Calculated properties

With DFT-PBEsol, we obtain for LaPtSb [F-43m] a bulk modulus of 97 GPa.
With hybrid DFT (HSE06), we obtain for CsNaZnS2 [I-4m2] a bulk modulus of 26 GPa.
Calculations on SrLa2Hg3 [P4/mmm] with PET-OMAD-S (machine-learned potential) yield a bulk modulus of 47 GPa.
With PET-MAD-S 1.6+D3(BJ) (machine-learned potential), we obtain for KLi2VSe4 [I-42m] a bulk modulus of 28 GPa.
With PET-OMAD-S (machine-learned potential), we obtain for MgCdZn2Te2S2 [P2] a bulk modulus of 51 GPa.
Calculations on Sc3Zr2TiCo6 [Cmmm] with PET-OMat-S (machine-learned potential) yield a bulk modulus of 121 GPa.
With PET-OMat-S (machine-learned potential), we obtain for In2AlNSb2 [P3m1] a bulk modulus of 46 GPa.
Calculations on Pt3STeSe4 [P1] with rVV10 yield a bulk modulus of 54 GPa.
Calculations on LaMgAg2In2 [P-3m1] with hybrid DFT (HSE06) yield a bulk modulus of 60 GPa.
Calculations on AgPbBi [C2/m] with MACE-MPA-0 (machine-learned potential) yield a bulk modulus of 42 GPa.
With MACE-MPA-0 (machine-learned potential), we obtain for AlYGaSn [Pmmm] a bulk modulus of 64 GPa.
With DFT-PBEsol, we obtain for Ti3N [Cmmm] a bulk modulus of 148 GPa.